V3Th2KO12 (space group Fddd) (window: 120 400) was studied in r2SCAN, where its strongest Raman line between 120 and 400 cm⁻¹ equals 370 cm⁻¹, its scattering efficiency of the strongest Raman line between 120 and 400 cm⁻¹ equals 87.1 10⁻⁹ per cm and steradian, its scattering efficiency of all the Raman lines between 120 and 400 cm⁻¹, longitudinal ones aside equals 365.6 10⁻⁹ per cm and steradian, its share of the strongest Raman line between 120 and 400 cm⁻¹ in the spectrum's area equals 8 % and its highest vibration at Γ, without the longitudinal shift equals 920 cm⁻¹.
Within r2SCAN+rVV10, GaNaBrCl3 (space group Cm) is found to have an energy of formation of -1.6 eV/atom.
Within phonons alone in PBEsol, at 300 K, TiBH (space group R-3m) is found to have a mean free path of electrons at 300 K of 26.1 nm.
Ag2ThAs2 (space group P-3m1) was studied in HSE06, of the electrons alone, at long wavelengths, where its refractive index equals 3.815 and its birefringence equals 0.186.
Within HSE06, ZnCdNa2P2 (space group Pmmn) is found to have a net moment of 0.0 μB/atom.
TlBaLaF6 (space group P-6) was studied in r2SCAN, where its energy of formation equals -3.8 eV/atom.
MgAgNaTe2 (space group P3m1) was studied in r2SCAN+rVV10, where its volume equals 28 Å³/atom.
Nb2NaRbO6 (space group Pm) was studied in r2SCAN, where its energy of formation equals -2.7 eV/atom.
MoWO6 (space group P1) was studied in r2SCAN, where its electronic permittivity equals 5.51.
Within r2SCAN with spin-orbit coupling, BeMgGeSe4 (space group I-4) is found to have a split-off energy of the valence edge in r2SCAN of 0.389 eV, a spin splitting at the valence edge in r2SCAN of 17 meV, a Rashba coefficient of the valence edge in r2SCAN of 0.29 eV Å, a share of the valence edge's spins on one axis in r2SCAN of 50 % and a spin splitting at the conduction edge in r2SCAN of 0.000 meV.
LiAgBr2 (space group I-42d) was studied in r2SCAN+rVV10, where its density-of-states mass of the electrons equals 0.36 mₑ, its electron mass in the lightest direction equals 0.36 mₑ, its electron mass in the heaviest direction equals 0.38 mₑ, its electrons' distance to the next band at their edge equals 2.13 eV, its density-of-states mass of the holes equals 2.86 mₑ and its hole mass in the lightest direction equals 2.06 mₑ.
Within r2SCAN, wurtzite beryllium sulphide (space group P6_3mc) is found to have an electronic permittivity of 4.94, a lowest optical vibration at Γ of 167 cm⁻¹, a highest vibration at Γ, with the longitudinal shift of 671 cm⁻¹ and a mean frequency of the polar vibrations of 562 cm⁻¹.